Within GGA-PBEsol, CuGaO<sub>2</sub> (P3m1, #156) is found to have a formation energy of -1.06 eV/atom.
TiIrO<sub>4</sub> (Pmmm, #47) ([010] axis strained uniaxially by +2%) was studied in rSCAN, where its density of states within about 0.4 eV of the Fermi level equals 0.270 states/eV per atom.
Ga2AsSb (Pmm2) (+2.4% biaxial strain in the (100) plane) was studied in GGA-PBE, where its longest distance from As to its first shell of neighbours equals 2.573 Å and its strain normal to the (100) plane equals -1.153 %.
Within HSE06@PBE, BaCaF<sub>4</sub> (P4/mmm, #123) (cell parameters taken from BaSrF<sub>4</sub>) is found to have a theoretical smallest direct gap of 8.250 eV.
Within PET-OMat-S (machine-learned potential), Fe<sub>2</sub>Co<sub>2</sub>Pd (I4mm, #107) ((100) plane strained biaxially by +0.75%) is found to have a volume of 12.4 Å³/atom.
Within GGA-PBEsol, Y<sub>2</sub>Sn<sub>2</sub>O<sub>5</sub>Se<sub>2</sub> (I4/mmm, #139) (at p = 4 GPa) is found to have a theoretical smallest direct gap of 0.247 eV.
Sc<sub>3</sub>InGaN<sub>5</sub> (I4mm, #107) ([001] axis strained uniaxially by +1%) was studied in GGA-PBE, where its theoretical smallest direct gap equals 0.521 eV.
Mn<sub>3</sub>InC (Pm-3m, #221) (alternating spin-up and spin-down (111) planes) was studied in GGA-PBEsol, where its volume equals 11.7 Å³/atom.
Within GGA-PBE, Zr<sub>5</sub>CoGa<sub>3</sub> (P6<sub>3</sub>/mcm, #193) is found to have a largest spin moment on one atom of 0.000 μB.
BeCl<sub>2</sub> (Fm-3m, #225) was studied in rev-vdW-DF2, where its formation energy equals -0.55 eV/atom. When BeCl2 (α) is measured, the formation enthalpy is -490.4 kJ/mol (298 K).
Within PBE+U, Sr<sub>3</sub>CaCr<sub>4</sub>O<sub>12</sub> (Pm, #6) is found to have a lattice constant a of 5.483 Å, a lattice constant b of 7.633 Å, a lattice constant c of 5.497 Å and a β of the conventional cell of 90.30 °.
Within GGA-PBEsol, CsPt<sub>2</sub>Se<sub>3</sub> (R-3m, #166) (at p = 6 GPa) is found to have a theoretical band gap of 0.72 eV.
Within DFT-LDA, Sn4S2SeTe (C2/m) is found to have a formation energy of -0.52 eV/atom.
Within r²SCAN, B2 LiF is found to have a density of 2.740 g/cm³, a mean distance to the nearest neighbour of 2.169 Å, a lattice constant a of 2.505 Å and a shortest distance from Li to another atom of 2.169 Å. In experiments on LiF (phase not stated), the density is 2.64 g/cm³ (single crystal, 4 K).
MoB<sub>4</sub> (Immm, #71) ((001) plane strained biaxially by +2%) was studied in PET-MAD-S 1.6 (machine-learned potential), where its volume equals 8.7 Å³/atom.
In<sub>3</sub>Cu<sub>5</sub>O<sub>4</sub> (Pm, #6) was studied in GGA-PBE, where its shortest distance from Cu to its first shell of neighbours equals 1.804 Å and its longest distance from Cu to its first shell of neighbours equals 1.879 Å.